First-principles data

| formula | symmetry | functional | result |
|---|---|---|---|
| CoDySi3 | P-6m2 | r²SCAN | density ρ 6.47 g/cm³; energy above the lowest-energy combination of other phases -8 meV atom⁻¹; electronic DOS g(EF) 0.17 per eV per atom |
| Mg3Cu4In2 | R-3m | r²SCAN | density ρ 6.05 g/cm³; energy above the lowest-energy combination of other phases 51 meV atom⁻¹; cohesive energy (E_coh) 2.92 eV atom⁻¹; electronic DOS g(EF) 0.27 per eV per atom |